crystal  space group  case  method  calculated band gap [eV]  measured
Si3CO8  C2  -  DFT (r2SCAN)  6.84  -
VNi7Ge2  I4/mmm  -  DFT (r2SCAN)  0.00  -
C3F6  P-1  under 4 GPa  mTASK  6.28  -
Sr2RhPt3Si4  P-4m2  -  LDA (VWN)  0.00  -
Zr2B3  Cmcm  +1% uniaxial deformation along [001]  hybrid DFT (HSE06)  0.00  -
CrB-type NbB  -  -2% uniaxial deformation along [100]  DFT (LDA)  0.00  unstrained NbB (B_f, Cmcm): band gap 0 eV (a metal, no gap)
Pd5AuSn3  P63/mcm  under 7.5 GPa  hybrid DFT (HSE06)  0.00  -
PbMnC2O6  R-3m  -  DFT (PBEsol)  0.70  -
ZnPb4S4Se  R3m  -  mBEEF  0.95  -
ordered Mg0.2Zn0.8Se0.8Te0.2  Imm2  (001) plane strained biaxially by -1.2%  hybrid DFT (HSE06)  2.20  -
SbCl5  P21/c  at 2 GPa  HSE06+D3(BJ)  2.95  -
Au4CuGa  Cmmm  -  DFT (r2SCAN)  0.00  -